Crystal	Case	Theory	Remark	Solute segregation energy, referenced to a substitutional site in bulk IrAl (negative values favour segregation) [eV]
Al-for-Ir substitution at the Σ5 (310)[001] symmetric tilt grain boundary in IrAl of CsCl type	substituting for Ir 2.1 Å from the boundary plane, one antisite atom per 0.85 nm²	r²SCAN	not checked against measurements	-0.52